DFT results

When gaseous Hf(SiH3)(NMe2)3 (name: tris(dimethylamido)(silyl)hafnium) is calculated with ωB97X-D3(BJ), the distance between the hafnium and silicon atoms is 2.737 Å, the distance from the hafnium centre to a ligand nitrogen atom is 2.024 Å, the angle N-Hf-N is 113 ° and the nitrogen–hafnium–silicon angle is 106 °.